r2SCAN run on TaNbIr (space group Cmmm), (100) surface finished: r2SCAN E_ads(CH4, molecular) = -0.28 eV
r2SCAN run on HfNi6Pt4ZnAl8 (1110) surface (space group I4/mmm) finished: r2SCAN E_ads(CH4, molecular) = -0.30 eV
r2SCAN run on yttrium tantalum oxide Y5Ta2O12 (space group C2/m), (11-2) surface finished: r2SCAN E_ads(CH4, molecular) = -0.21 eV
r2SCAN run on Sc3Hf2Ge3 (space group P63/mcm), (10-10) surface finished: r2SCAN E_ads(CH4, molecular) = -0.21 eV
r2SCAN run on yttrium titanium silicide YTiSi (space group P4/nmm), (001) surface finished: r2SCAN E_ads(CH4, molecular) = -0.11 eV
r2SCAN run on TaPtGa intermetallic (space group F-43m), (210) surface finished: r2SCAN E_ads(CH4, molecular) = -0.34 eV
r2SCAN run on Sr2Ga intermetallic (space group Pnma), (001) surface finished: r2SCAN E_ads(CH4, molecular) = -0.12 eV
r2SCAN run on strontium gallium germanide Sr10GaGe5 (space group I422), (112) surface finished: r2SCAN E_ads(CH4, molecular) = -0.16 eV
r2SCAN run on RhPtGa intermetallic (space group Pnma), (013) surface finished: r2SCAN E_ads(CH4, molecular) = -0.13 eV
r2SCAN run on strontium germanide Sr3Ge2 (space group P4/mbm), (110) surface finished: r2SCAN E_ads(CH4, molecular) = -0.14 eV
r2SCAN run on lutetium iridium boride LuIr4B4 (space group P42/nmc), (001) surface finished: r2SCAN E_ads(CH4, molecular) = -0.33 eV
r2SCAN run on indium tantalum sulfide InTa4S8 (space group R3m), (11-20) surface finished: r2SCAN E_ads(CH4, molecular) = -0.42 eV